DFT results

Within r2SCAN+rVV10, a neutral C vacancy in CuC2N3 [Cmcm] (C-rich) is found to have a defect formation enthalpy ΔH_f of 0.77 eV. Within r2SCAN with HSE06 band edges, the Li_Ca defect in baghdadite (Ca3ZrSi2O9) (Wyckoff position 4e (0.36, 0.08, 0.39), at the chemical potential limit most favorable to the defect) (remark: further charges may be stable) is found to have a defect formation energy ΔH_D,q (q = 0, E_F = E_V) of 1.88 eV and a defect formation energy ΔH_D,q (q = -1, E_F = E_V) of 3.35 eV. Within DD-RSH-CAM, the V_Se defect in AgMg2InSe4 [Cm] (site 2a: 0.41 0 0.78) (remark: further charges may be stable) is found to have a (2+/0) transition level above the valence band of 0.62 eV and a (2+/0) transition level below the conduction band of 1.17 eV. F on O's site in ScNbO4 [Pnc2] (site 4c at 0.19 0.21 0.29, in the growth that favours it most) was studied in r2SCAN with HSE06 band edges (remark: further charges may be stable), where its midgap formation energy equals -0.98 eV. the (110) L21 Pd2ZrSn surface (top layer Pd2ZrSn, then Pd2ZrSn) was studied in r²SCAN, where its E_vac − E_F equals 4.12 eV. Within r2SCAN+rVV10, RbTcO2F4 [P-421m] is found to have a layer thickness between outermost atomic planes of 8.02 angstrom, a layer strain upon isolation from the bulk of 1.4 %, a d_interlayer (bulk) of 9.57 angstrom and a nearest atom-pair distance across the interlayer gap of 2.91 angstrom. Within HSE06, Ga on Al's site in alpha-Al2O3 [R-3c] is found to have a (1+/0) donor level above the valence band of 0.16 eV and a (1+/0) donor level below the conduction band of 7.94 eV. In2HfI6 [R-3] was studied in HSE06, where its calculated E_g (monolayer) equals 2.53 eV.